alpha-GeTe [R3m], Ga on Ge's site | hybrid DFT (HSE06) (remark: this method missed its lab check) | highest stable charge 0.00 e | lowest stable charge -1 e
CH₃CCHCCH* + O* → CH₂CCHCCH* + OH* on Mo(321) | rev-vdW-DF2 (remark: not checked against measurements) | reaction energy (each species adsorbed separately) 0.57 eV
amorphous InGaZnO4 of low density (4.75 g/cm³), O atom (bonded to 1 In and 2 Zn; 2.90 Å from the defect) at an O vacancy holding two H (charge 0; as two H on metals; the missing O was bonded to 1 In, 1 Ga and 1 Zn; nearest metals Ga at 2.0 Å, Zn at 2.2 Å, In at 2.2 Å, Ga at 3.0 Å and Zn at 3.7 Å) | DFT (r2SCAN) (remark: such values missed their lab check; a learned potential made the glass) | quadrupole coupling C_Q of ¹⁷O 5.30 MHz | field-gradient asymmetry η 0.51
Al₂O₃, knocked-on oxygen atom, corundum structure, bonded to 4 Al, 190-atom cell at 0 K, kicked about 3° off [10-10], 39° from pointing at a bonded neighbour, on a line that passes 0.2 Å from the O atom 2.9 Å ahead, one trajectory after a recoil of 56.3 eV | r²SCAN molecular dynamics | distance of the struck atom from its site (at 28.26 fs) 3.95 Å | distance of the struck atom from its site (at 42.84 fs) 4.33 Å | distance of the struck atom from its site (at 61.87 fs) 4.34 Å | distance of the struck atom from its site (at 93.29 fs) 4.34 Å | distance of the struck atom from its site (at 139.65 fs) 4.57 Å | distance of the struck atom from its site (at 209.91 fs) 4.41 Å
Si(001) with an overlayer of Al₂O₃, O atom (bonded to 1 Si at 1.63 Å and 1 Al at 1.73 Å with an angle of 161°; 3.3 Å from the defect's centre; 1.2 Å into the amorphous Al2O3 from the interface) at a Si dangling bond (backed by three Si) (charge -1; 0.2 Å into the Si from the interface) in a stack | r²SCAN ΔSCF on HSE06 geometries (remark: atoms' shifts narrowly missed their lab check; one small model of the interface) | core-level O 1s binding-energy shift (relative to the same atom without the defect) -0.52 eV
5-layer stack of BN in Ab Bc Ab Bc Ab stacking, sites lettered from the bottom, anions in capitals | rev-vdW-DF2 with spin-orbit coupling (remark: not checked against measurements) | conduction band minimum relative to the vacuum above (at M) -1.741 eV | share of the conduction band minimum on layer 1 from the bottom 4 % | share of the conduction band minimum on layer 2 from the bottom 32 % | share of the conduction band minimum on layer 3 from the bottom 29 % | share of the conduction band minimum on layer 4 from the bottom 32 % | share of the conduction band minimum on layer 5 from the bottom 4 %
reaction Rh(acac)(cod)* + O* → Rh(cod)* + CH3C(O)2CHC(CH3)O* on Rh(211), acac: acetylacetonate, cod: 1,5-cyclooctadiene | harmonic transition-state theory on optB88-vdW//rev-vdW-DF2 (remark: the same calculation in rev-vdW-DF2 missed its lab check on barriers; a lower path, on which other bonds change too, may exist; only an estimate, as no saddle converged) | log10 of the forward rate constant in s⁻¹ (200 °C, per site at unit coverages) -6.3 | log10 of the forward rate constant in s⁻¹ (300 °C, per site at unit coverages) -3.0 | log10 of the forward rate constant in s⁻¹ (400 °C, per site at unit coverages) -0.7 | log10 of the backward rate constant in s⁻¹ (300 °C, per site at unit coverages) -5.8
gaseous TiCl4(SMe2), name: tetrachloro(dimethyl sulfide)titanium | ωB97X-D3(BJ) | Hirshfeld charge on the Ti atom 0.35 e | Hirshfeld charge on each Cl atom -0.15 e | Hirshfeld charge on the dimethyl sulfide ligand 0.24 e
3C-SiC crystal (F-43m) with 3.0×10²¹ arsenic atoms per cubic centimeter incorporated on 6.25% of its carbon sites, periodic array of neutral dopants, at the undoped r2SCAN lattice, no spin-orbit coupling | DFT (r2SCAN) (remark: the same calculation in HSE06 missed its lab check; the Fermi level is uncertain) | Fermi level above the valence band edge 2.199 eV
Si, Au_Si–Cᵢ complex, charge 0, spin 3/2, about Cs symmetry, nucleus: Si with 3 Si at 2.38 to 2.39 Å and 1 Au at 2.53 Å, 5.66 Å from the atom with the most spin | PBEsol on HSE06 geometries (remark: a state with opposed spins is lower; the ground state is unsure; not a gapped ground state in this method) | net spin on the atom (in its Voronoi cell) 0.060 electrons
freestanding (110)-oriented film of rocksalt MgO (Fm-3m, 10 cation layers thick), 2×2 cell, with 1 H2O taken up on each face per 50 Å² cell | r²SCAN+rVV10 (remark: not checked against measurements) | mean bond length in cation layer 1 (counted from the surface, mean of both faces) 2.019 Å | mean bond length in cation layer 2 (counted from the surface, mean of both faces) 2.077 Å | mean bond length in cation layer 3 (counted from the surface, mean of both faces) 2.095 Å | mean bond length in cation layer 4 (counted from the surface, mean of both faces) 2.092 Å | mean bond length in cation layer 5 (counted from the surface, mean of both faces) 2.093 Å
β-ZrF4(100), reaction Zr* + 4 F* + 2 PMe3(g) → Zr vacancy + ZrF4(PMe3)2(g) at a top Zr atom (originally bonded to 6 F), 1.54 nm² cell | ωB97M-V//r²SCAN+rVV10 (remark: not checked against measurements) | overall reaction energy per atom removed 1.92 eV